Computed values

At the RPBE level, Ru_3 on clean TiN(100) (no reaction with the surface) (remark: the same calculation in r2SCAN+rVV10 missed its lab check) shows an energy of the heaped or upright form less the flat-lying form of 0.49 eV. According to rev-vdW-DF2, Al_4 on α-cristobalite SiO₂(101) with 4.9 F/nm² (no reaction with the surface) (remark: the same calculation in r2SCAN+rVV10 missed its lab check; rests on an intact structure that is metastable against reacting with the surface) has an energy of the heaped or upright form less the flat-lying form of 0.03 eV. According to PBEsol, a 3-atom Ti cluster on graphene (unreacted with the surface) (remark: the same calculation in r2SCAN+rVV10 missed its lab check) has an energy of the heaped or upright form less the flat-lying form of 1.22 eV. At the PBEsol level, Cu6 cluster on Ru(0001) (no reaction with the surface) (remark: the same calculation in r2SCAN+rVV10 missed its lab check) shows an energy of the heaped or upright form less the flat-lying form of 1.03 eV. At the r²SCAN+rVV10 level, Ir_4 on single-layer WS₂ (no reaction with the surface) (remark: this method missed its lab check) shows an energy of the heaped or upright form less the flat-lying form of -0.53 eV. At the rev-vdW-DF2 level, Sb_3/m-HfO₂(1̄11) (clean surface) (no reaction with the surface) (remark: the same calculation in r2SCAN+rVV10 missed its lab check; the heaped form may be barely stable, or a saddle) shows an energy of the heaped or upright form less the flat-lying form of 1.00 eV. At the RPBE level, a 6-atom Mo cluster on Ta(110) (unreacted with the surface) (remark: the same calculation in r2SCAN+rVV10 missed its lab check) shows an energy of the heaped or upright form less the flat-lying form of 1.50 eV. At the r²SCAN+rVV10 level, Ti_5 on single-layer MoS₂ (no reaction with the surface) (remark: this method missed its lab check; rests on an intact structure that is metastable against reacting with the surface) shows an energy of the heaped or upright form less the flat-lying form of 0.34 eV. According to HSE06+D3(BJ)//r²SCAN+rVV10, the α-Al₂O₃(0001)-supported Mg_4 cluster (bare support) (no reaction with the surface) (remark: the same calculation in r2SCAN+rVV10 missed its lab check; the flat form isn't level) has an energy of the heaped or upright form less the flat-lying form of 0.01 eV. According to PBEsol, W5 cluster on Cu(100) (no reaction with the surface) (remark: the same calculation in r2SCAN+rVV10 missed its lab check; rests on an intact structure that is metastable against reacting with the surface) has an energy of the heaped or upright form less the flat-lying form of -0.92 eV. At the PBEsol level, a 3-atom W cluster on monolayer MoSe2 (unreacted with the surface) (remark: the same calculation in r2SCAN+rVV10 missed its lab check; rests on an intact structure that is metastable against reacting with the surface; the flat form isn't level) shows an energy of the heaped or upright form less the flat-lying form of 0.14 eV. At the r²SCAN+rVV10 level, a 5-atom Pd cluster on W(110) (unreacted with the surface) (remark: this method missed its lab check) shows an energy of the heaped or upright form less the flat-lying form of 1.95 eV. At the PBEsol level, a 4-atom Rh cluster on bare β-Si3N4(0001) (unreacted with the surface) (remark: the same calculation in r2SCAN+rVV10 missed its lab check; the surface is metastable, as it has a lower form) shows an energy of the heaped or upright form less the flat-lying form of 0.80 eV. At the PBEsol level, a 3-atom Cu cluster on Si(100)-(2×1), with one OH and one H on each dimer, and every OH on the same side of the row (unreacted with the surface) (remark: the same calculation in r2SCAN+rVV10 missed its lab check; an atom lies within the surface; rests on an intact structure that is metastable against reacting with the surface; the flat form isn't level) shows an energy of the heaped or upright form less the flat-lying form of 0.25 eV. According to RPBE, a 4-atom Ni cluster on bare ZrN(100) (unreacted with the surface) (remark: the same calculation in r2SCAN+rVV10 missed its lab check; the flat form isn't level) has an energy of the heaped or upright form less the flat-lying form of 0.00 eV. According to r²SCAN+rVV10, a 3-atom Rh cluster on bare rutile TiO2(110) (unreacted with the surface) (remark: this method missed its lab check; depends on the slab's thickness) has an energy of the heaped or upright form less the flat-lying form of 0.61 eV. At the PBEsol level, a 4-atom gold nucleus on clean θ-TaN(0001) (Ta-terminated) (no reaction with the surface) (remark: the same calculation in r2SCAN+rVV10 missed its lab check) shows an energy of the heaped or upright form less the flat-lying form of 1.21 eV. According to HSE06+D3(BJ)//r²SCAN+rVV10, Mn_2 on clean GaN(101̄0) (no reaction with the surface) (remark: the same calculation in r2SCAN+rVV10 missed its lab check) has an energy of the heaped or upright form less the flat-lying form of 1.51 eV. According to RPBE, Ag4 cluster on Mo(110) (no reaction with the surface) (remark: the same calculation in r2SCAN+rVV10 missed its lab check) has an energy of the heaped or upright form less the flat-lying form of 0.79 eV. According to r²SCAN+rVV10, a 5-atom Co cluster on monolayer 1T-HfS2 (unreacted with the surface) (remark: this method missed its lab check; rests on an intact structure that is metastable against reacting with the surface; the flat form isn't level) has an energy of the heaped or upright form less the flat-lying form of 0.40 eV. According to r²SCAN+rVV10, a 5-atom Ru cluster on Ag(111) (unreacted with the surface) (remark: this method missed its lab check; the program warned about an electronic state; its magnetic state differs between methods) has an energy of the heaped or upright form less the flat-lying form of -0.13 eV. According to HSE06+D3(BJ)//r²SCAN+rVV10, Sn_4 on single-layer WSe₂ (no reaction with the surface) (remark: the same calculation in r2SCAN+rVV10 missed its lab check; the flat form isn't level) has an energy of the heaped or upright form less the flat-lying form of 0.85 eV. At the RPBE level, Co_3 on clean RuO₂(110) (no reaction with the surface) (remark: the same calculation in r2SCAN+rVV10 missed its lab check; rests on an intact structure that is metastable against reacting with the surface; the slab's magnetism may be an artefact) shows an energy of the heaped or upright form less the flat-lying form of 0.61 eV. According to rev-vdW-DF2, the α-MoO₃(010)-supported Ir_5 cluster (bare support) (no reaction with the surface) (remark: the same calculation in r2SCAN+rVV10 missed its lab check; the flat form isn't level) has an energy of the heaped or upright form less the flat-lying form of -0.84 eV.